DFT results

r2SCAN meta-GGA gives a substitutional copper impurity in alpha-Ge a closest copper–germanium distance, charge state 0 of 2.30 Å and a magnitude of the Cu displacement from its lattice site for defect charge 0 of 0.00 Å.